Computed values

Task: estimate the r²SCAN result for the (11-1) surface of LiAlSi2O6 in C2/c (ending in Li over O).
Answer: filled surface states above valence top 1.71 eV and tensile surface stress averaged over directions -0.4 N/m

Q: What does r²SCAN give for the (010) surface of CaS3O10 in P21/c (ending in O (out of SO) over O, O, S (out of SO) and SO)?
A: The filled surface states above valence top is 0.39 eV and the tensile surface stress averaged over directions is 0.4 N/m.

Task: estimate the r²SCAN result for magnesium perchlorate(001) surface in No. 14 (top layer half a layer of O, then half a layer of O, half a layer of Cl, half a layer of O, half a layer of O and Mg).
Answer: filled surface states above valence top 0.12 eV and tensile surface stress averaged over directions 0.3 N/m

Q: What does r²SCAN give for silver vanadium phosphorus oxide(20-1) surface in No. 12 (top layer Ag2O, then 3 O)?
A: The filled surface states above valence top is 0.30 eV and the tensile surface stress averaged over directions is 0.6 N/m.

Task: estimate the r2SCAN+rVV10 result for ordered Mg0.6Hg0.4Se(100) surface in No. 119 (top layer Mg3Hg2Se5, then Mg3Hg2Se5).
Answer: filled surface states above valence top 0.11 eV and tensile surface stress averaged over directions 0.2 N/m

Task: estimate the r2SCAN+rVV10 result for C16H20Cl2FeMnN6O2(01-2) surface in No. 2 (top layer HN, then half a layer of H, CH and C3H).
Answer: filled surface states above valence top 0.14 eV and tensile surface stress averaged over directions 0.1 N/m

Task: estimate the r²SCAN result for F6Ga2Mg(11-1) surface in No. 15 (top layer half a layer of Ga2F2, then Ga).
Answer: filled surface states above valence top 0.34 eV and tensile surface stress averaged over directions 0.5 N/m

Q: What does r²SCAN give for the (110) facet of pinchite (Cl2Hg5O4) (top layer Cl, then half a layer of Hg, 2 O, Hg and Hg3O2)?
A: The filled surface states above valence top is 0.24 eV and the tensile surface stress averaged over directions is 0.2 N/m.

Task: estimate the r²SCAN result for the (01-1) surface of NH4Zn4(NH3)(PO4)3 in P-1 (ending in H (out of H2O) over O, HO (out of H2O) and N).
Answer: filled surface states above valence top 0.57 eV and tensile surface stress averaged over directions 0.5 N/m

Task: estimate the r2SCAN+U+rVV10 result for F2FeN(40-1) surface in No. 12 (top layer F, then Fe).
Answer: filled surface states above valence top 0.11 eV, empty surface states below conduction bottom 0.29 eV and tensile surface stress averaged over directions 0.5 N/m

Task: estimate the r2SCAN+rVV10 result for the (101) surface of Al2SbAs in I-42d (ending in half a plane of Al over As).
Answer: filled surface states above valence top 0.25 eV, empty surface states below conduction bottom 0.53 eV and tensile surface stress averaged over directions 2.0 N/m

Q: What does r2SCAN+rVV10 give for C7H6NNaO3S2(012) surface in No. 19 (top layer O (out of NaHOS), then H, H, H, NaHS (out of NaHOS) and HO)?
A: The filled surface states above valence top is 0.28 eV, the empty surface states below conduction bottom is 0.13 eV and the tensile surface stress averaged over directions is 0.0 N/m.

Q: What does r²SCAN give for Ca2O6SbY(11-20) surface in No. 148 (top layer O, then O and O)?
A: The filled surface states above valence top is 0.46 eV, the empty surface states below conduction bottom is 1.24 eV and the tensile surface stress averaged over directions is 1.5 N/m.

Task: estimate the r²SCAN result for CaGeO5Ti(100) surface in No. 15 (top layer O, then O and CaTiGeO).
Answer: filled surface states above valence top 0.46 eV and tensile surface stress averaged over directions 2.2 N/m

Task: estimate the r²SCAN result for CaO8P2Sr2(01-15) surface in No. 166 (top layer O, then 2 O).
Answer: filled surface states above valence top 0.32 eV, empty surface states below conduction bottom 0.95 eV and tensile surface stress averaged over directions 1.4 N/m

Task: estimate the r²SCAN result for Ba3CaO6Pd(11-20) surface in No. 167 (top layer 2 Ba, then 2 O).
Answer: filled surface states above valence top 0.13 eV and tensile surface stress averaged over directions 1.4 N/m